First-principles data

Ga3BP4 (P-4m2, no. 115); DD-RSH-CAM; computed band gap: 1.46 eV
Ta2AuSi (P4/mmm); HSEsol; volume: 15.8 Å³ per atom
Sc2AsPS8 (P1, no. 1); vdW-DF3-opt1; energy of mixing from ScPS4 and ScAsS4 in the P-1 structure: 2.780 meV/atom
Pb4Ge3Si3 (Imm2); MACE-MPA-0 (machine-learned potential); bulk modulus: 44 GPa